First-principles data

r2SCAN run on W2Mn3Si (P6_3/mmc) finished: incompressibility = 253 GPa
r2SCAN run on ZnInGaO4 (R3m), (10-14) surface finished: E_surf = 1.33 J/m²
PBEsol run on Ni2TaAl (Fm-3m) finished: theoretical band-gap energy = 0.00 eV; vs experimental value: band gap = 0 eV (Heusler, a metal, no gap)
HSE06 run on AgBSe2 (I-42d) finished: theoretical band-gap energy = 2.62 eV